First-principles data

Formula	Method	Energy difference for the hop (final minus initial) [eV]	Hopping barrier [eV]
As migration along the Si⁰–Si³⁺–O path at the Si(001)/SiO2 interface (model A, entry 5, Si–Si = 2.33 Å, Si–O–Si = 131°)	r2SCAN (VASP, on a learned potential's structure)	2.96	3.07
S migration along the Si⁰-Si¹⁺-O path at the Si(110)/SiO2 interface (model D, entry 57: Si-Si bond length 2.41 Å, Si-O-Si bond angle 152°)	PET-MAD (a learned potential)	2.60	3.24